Computed values

PBE run on La2FeNiGa4 [#38], +2.4% biaxial strain in the (001) plane finished: magnetic moment = 0.27 μB/atom
PBE run on Zr3N2O3 [#63], +2.4% biaxial strain in the (001) plane, other dimensions held finished: hole mass (harmonic mean over directions) = 0.992 m_e, energy relative to the unstrained cell = 19.79 meV/atom, mean in-plane stress, positive in tension = 8.827 GPa
WC run on NaMg14Ta [#187] finished: density of states within about 0.4 eV of the Fermi level = 0.525 states/eV per atom
PBE run on ordered Sc0.25Al0.25Ga0.5N [#6] finished: computed band gap = 2.61 eV
PBEsol run on BaAl2SnO6 [#155], at 3 GPa (remark: doubtful: the gap is so narrow that the bands may be inverted) finished: hole mass (harmonic mean over directions) = 0.975 m_e
PBE run on ordered MgS0.875Se0.125 [#156] finished: electron effective mass = 0.25 m_e
r²SCAN run on CoCu5 [#123] finished: magnetic moment = 0.30 μB/atom
HSE06@PBE run on Pb3S2Se [#139], +1% uniaxial strain along [001] finished: computed smallest direct gap = 0.749 eV